Calculated properties

| Compound | Symmetry | Functional | Result |
|---|---|---|---|
| RuPtP | Pnma, orthorhombic | r2SCAN | bare Drude plasma energy 4.89 eV; minimum unscreened ħω_p over polarizations 4.49 eV; first (lowest) plasmon energy 21.96 eV; solar absorptivity of the opaque material 43 %; luminous transmittance of a 10 nm thick film 26 %; bandwidth of hyperbolic dispersion 0.00 eV |
| Mg3PdAl3Si2 | P-62m, hexagonal | r2SCAN | interband imaginary permittivity ε″ at 0.5 eV 8.2; interband imaginary permittivity ε″ at 0.75 eV 17; interband imaginary permittivity ε″ at 1 eV 13; interband imaginary permittivity ε″ at 1.25 eV 27; interband imaginary permittivity ε″ at 1.5 eV 33; interband imaginary permittivity ε″ at 2 eV 34 |
| BaUON2 | P4/mmm, tetragonal | r2SCAN | ab-plane hole mass 0.25 m_0; hole effective mass along c 29 m_0 |
| K2PbGeCl6 | R3, rhombohedral | r2SCAN+rVV10 | average electron effective mass 1.10 m_0 |